Calculated properties

Within PBEsol, the (100) surface of Nb2Rh (space group I4/mcm) (12.4 Å film) is found to have a specific surface energy of 2.62 J/m2. Within SevenNet-0 (machine-learned potential), the (110) surface of VCo2Ga (space group Fm-3m) (6.0 Å film) is found to have a specific surface energy of 1.69 J/m2. Within PET-OMAD-S (machine-learned potential), the (010) facet of BaCaZn (space group C2/m, no. 12) (8.9 Å film) is found to have a specific surface energy of 0.39 J/m2. Within TM, the (001) surface of Pt (space group Fm-3m) (9.8 Å film) is found to have a specific surface energy of 2.47 J/m2. Experiment gives Pt (Fm-3m) a mean surface energy of 2.28 J/m² (at the melting point). Within r2SCAN+rVV10, the (11-20) facet of Hf₄SbAs₂P (space group P-6m2, no. 187) (7.5 Å film) (remark: doubtful: it includes the strain energy of another functional's geometry) is found to have a specific surface energy of 1.68 J/m2. The (10-10) facet of Sr₂Au₃Al₆ (space group P-62m, no. 189) (20.6 Å film) was studied in SG4 (remark: doubtful: it includes the strain energy of another functional's geometry), where its specific surface energy equals 1.06 J/m2. The (100) facet of Sr₂In₃Bi₂ (space group C2/m, no. 12) (11.2 Å film) was studied in HSE12+SOC (remark: doubtful: it includes the strain energy of another functional's geometry), where its specific surface energy equals 0.34 J/m2. The (001) surface of MgEr2 (space group I4/mmm) (6.6 Å film) was studied in PBEsol (remark: doubtful), where its specific surface energy equals 0.45 J/m2. The (100) surface of Ni3Cu (space group Imm2) (6.1 Å film) was studied in HSE06 (remark: doubtful: it includes the strain energy of another functional's geometry), where its specific surface energy equals 1.41 J/m2. The (100) facet of EuRhSi₃ (space group I4mm, no. 107) (8.3 Å film) was studied in MACE-MPA-0 (machine-learned potential), where its specific surface energy equals 1.02 J/m2. The (100) facet of AgCo₂NiF₈ (space group Cmmm, no. 65) (9.9 Å film) was studied in r2SCAN (remark: not the ground state), where its specific surface energy equals 0.79 J/m2. The (10-10) facet of Mg₃PtAl₃Ge₂ (space group P-62m, no. 189) (17.5 Å film) was studied in PBEsol, where its specific surface energy equals 1.00 J/m2. The (100) facet of SrAu₄ZnIn (space group I-4m2, no. 119) (10.6 Å film) was studied in LDA (remark: doubtful: it includes the strain energy of another functional's geometry), where its specific surface energy equals 1.21 J/m2. Within HISS, the (010) facet of Cd₅S₂Se₂Te (space group Cm, no. 8) (4.3 Å film) (remark: doubtful: it includes the strain energy of another functional's geometry) is found to have a specific surface energy of 0.28 J/m2. The (100) facet of Si₇C (space group I-42m, no. 121) (10.3 Å film) was studied in r2SCAN+rVV10, where its specific surface energy equals 2.01 J/m2. The (110) facet of MnFe₂PdNi₂ (space group P4/mmm, no. 123) (3.7 Å film) was studied in r2SCAN+rVV10, where its specific surface energy equals 2.29 J/m2.